[HSE06 on r²SCAN geometries] SiC in #216, Ga substituting for Si at the Si core of a 90° Shockley partial, Burgers vector 1/6⟨112⟩, line along ⟨110⟩, glide plane (111), core structure: glide set, with the double-period reconstruction, one defect per 12.3 Å of line (remark: the same calculation in r2SCAN missed its lab check in Si): segregation energy from the bulk (charge state -1) to the dislocation core (charge state +1), Fermi level at mid-gap, sign chosen so that positive means attraction = 1.15 eV, defect–dislocation binding energy for q = -1, positive for attraction = 0.62 eV